{"compound": "AlTeI", "space_group": "Pnma, no. 62", "system": "Sb at the Te position", "method": "the study of a defect (r2SCAN+rVV10, against HSE06's band edges)", "E_f(defect) at EF = (EV + EC)/2 for the most favorable chemical potentials [eV]": 0.79}
{"compound": "SiTe2", "space_group": "I-42d", "system": "Sb on Te's site", "method": "the study of a defect (r2SCAN, against HSE06's band edges)", "E_f(defect) at EF = (EV + EC)/2 for the most favorable chemical potentials [eV]": 1.47}